Crystal  Symmetry  Functional  Result
NdNi2P2  I4/mmm  r2SCAN  E_f -1.1 eV per atom
L12 TiPd3  -  r²SCAN+rVV10  density ρ 10.45 g/cm^3; ΔE vs. competing phases 9 meV atom⁻¹; cohesive energy (E_coh) 5.22 eV per atom; density of states at the Fermi energy 0.29 per eV per atom